KRbNa2ZrS3Se (space group Cm, monoclinic) | DFT-PBEsol (remark: doubtful: the cell and its end members may not have kept one structure) | excess enthalpy over a mechanical mixture of P1 Rb2Na2ZrS3Se and P1 K2Na2ZrS3Se: -1.387 meV/atom